First-principles data

In1 Pt2 Ti2, (100)-cut slab, about 7 Å thick (on the ordered crystal's own axes), with Cu for the outermost Pt
functional: HSE06
computed VBM–CBM gap: 0.0 eV

In4 Pd1 Pt2 (R3̄m), (101̄1) surface plane, 7.2 Å film
functional: r2SCAN
computed VBM–CBM gap: 0.0 eV